{"compound": "Na interstitial in a-In₂O₃", "system": "Fermi level at mid-gap", "method": "DD-PBE0 on r2SCAN geometries", "remark": "not checked against measurements; a learned potential made the glass", "most stable charge state [e]": 1}